Within r2SCAN, hexagonal cesium gallium oxide CsGaO2 in P-62c (remark: without LO-TO splitting) is found to have a top zone-centre optical mode of 845 1/cm.
Within r2SCAN+rVV10, orthorhombic strontium gallium hydride SrGaH5 in Pnma is found to have a formation energy from the elements of -0.31 eV/atom.
Within r2SCAN+rVV10, Al2IBr in Cm is found to have a D_calc of 3.04 g/cm3, an energy relative to competing phases of 245 meV atom⁻¹ and a cohesive energy of 3.02 eV/atom.
Within r2SCAN+rVV10, K3RhH4F10 in P1 is found to have a total magnetic moment per atom of 0.00 μ_B/atom.
trigonal Pb2SBr2 in P-3m1 was studied in r2SCAN+rVV10, where its frequency of the softest optical mode at the Brillouin-zone center equals 40 1/cm, its highest zone-centre phonon wavenumber with the longitudinal-optical (LO) correction equals 235 1/cm and its mean wavenumber of the polar vibrational modes equals 63 1/cm.
rhombohedral Y2PaCH4 in R3m was studied in PBEsol, fully quasi-harmonic, where its mean linear thermal expansion coefficient at 300 K (full QHA, PBEsol) equals 6.3 ppm/K.
Within r2SCAN, K2MgPd2 in P4/nmm is found to have a mean atomic volume of 36.5 Å^3/atom.
Within r2SCAN+rVV10, trigonal Lu4NH4 in P-3m1 is found to have a mean atomic volume of 12.9 Å^3/atom.
orthorhombic Li-Bi compound Li5Bi6 in Immm was studied in PBE, where its theoretical band gap equals 0.00 eV.
monoclinic potassium copper gold arsenide K3CuAu2As2 in C2/m was studied in r2SCAN, where its theoretical band gap equals 1.06 eV.
Pb2(C2O4)Cl2 in C2/m was studied in r2SCAN, where its mean atomic volume equals 16.5 Å^3/atom.
Within r2SCAN, LaAu2Si2 in I4/mmm is found to have a D_calc of 9.69 g/cm3, an energy relative to competing phases of 114 meV atom⁻¹ and a density of states at the Fermi level of 0.39 per eV per atom.